DFT results

## rhombohedral K2Pd(IO3)6 (space group R-3)
r2SCAN results
closest I–O contact distance: 1.81 Å
closest Pd–O contact distance: 2.00 Å
closest K–O contact distance: 2.77 Å